crystal & case & functional & remark & result \\
\hline
interstitial H near the interface of amorphous HfO2 on amorphous In3GaZn2O8 & 3.6 Å into the amorphous In3GaZn2O8 from interface 2, bonded to 1 O at charge +1, bonded to 1 Ga + 1 In at charge -1 & r2SCAN & one site in one model; one charge is only metastable; its depth differs with its charge; the same calculation in HSE06 missed its lab check & +1/-1 CTL referenced to the VBM of amorphous In$_3$GaZn$_2$O$_8$ 2.39 eV \\
Al on In's site near the interface of amorphous Al2O3 on amorphous In3GaZn2O8 & 2.3 Å into the amorphous In3GaZn2O8 from interface 1 & r2SCAN & one site in one model; the glass itself may hold the carrier; the same calculation in HSE06 missed its lab check & +2/0 CTL referenced to the VBM of amorphous In$_3$GaZn$_2$O$_8$ 0.07 eV \\